{"compound": "low-cristobalite SiO2(101) carrying 4.9 single (non-geminal) silanols per nm²", "system": "reaction O-H* + RuCp2 → O-Ru(C5H5)* + CpH (RuCp2 = bis(cyclopentadienyl)ruthenium), 1.63 nm² surface unit cell, gas-phase pressure of 10 Pa", "method": "transition-state theory on optB88-vdW//r2SCAN+rVV10", "remark": "not checked against measurements", "Arrhenius desorption energy E_des of the gaseous product, T = 250 °C [eV]": 1.67, "base-10 logarithm of the product desorption rate constant in s⁻¹ at 250 °C": 2.6}